Calculated properties

At the r²SCAN level, an In atom (bonded to 5 O; 3.89 Å from the defect) at an O vacancy holding one H (charge +1; as H on metal; the missing O was bonded to 1 Ga and 3 Zn; nearest metals Zn at 1.8 Å, Zn at 1.9 Å, Zn at 2.6 Å, Ga at 3.0 Å and In at 3.4 Å) in a-InGaZnO4 (remark: not checked against measurements; a learned potential made the glass; without the cell's charged background, about 0.2 eV higher per unit of positive charge; with the core hole its sign may differ) shows an initial-state In 1s binding energy relative to the average for indium in the defect-free film of 0.34 eV and an initial-state ΔBE(In 1s) vs. the same atom without the defect of 0.03 eV.